Calculated properties

Within SevenNet-0+D3(BJ) (machine-learned potential), monoclinic GaSe (space group C2/m, no. 12) is found to have a lowest zone-centre optic mode frequency (negative when imaginary) of 71.72 1/cm.
Within GGA-PBE, tetragonal Sn2LaKO6 (space group P4/mmm, no. 123) is found to have an incompressibility of 142 GPa.